First-principles data

formula & case & theory & remark & Arrhenius activation energy of molecular desorption at 250 °C [eV] & log10 of the first-order rate constant for molecular desorption in s⁻¹ at 150 °C & log10 of the first-order rate constant for molecular desorption in s⁻¹ at 250 °C & log10 of the first-order rate constant for molecular desorption in s⁻¹ at 350 °C \\
\hline
amorphous HfO$_{2}$ surface bearing 6.7 OH groups per nm² & tetrakis(dimethylamido)hafnium adsorbed on a full inhibitor layer of butyltrihydroxysilane (bound by Si(nBu)(OH)3 + OH* → SiC4H11O3* + H2O; 4.2 per nm²), less one molecule per cell,, lateral cell area: 1.19 nm² & transition-state theory on rev-vdW-DF2//r2SCAN+rVV10 & not checked against measurements; one patch of a glass that a learned potential made; the reference layer relaxed to a lower form; with estimated vibrations & 0.77 & 9.9 & 11.7 & 12.9 \\